Simulation summary

Q: What does DFT-r2SCAN give for the dilute limit of Ca doping in orthorhombic AgAu₂ (Immm, No. 71)?
A: The E_sol(Ca_Au) is -1.43 eV, the enthalpy of solution of Ca substituting for Au at the solubility limit is 1.04 eV, the ΔV per Ca-for-Au substitution is 7.8 Å3 and the binding energy between a vacancy and substitutional calcium on the gold site is 0.24 eV.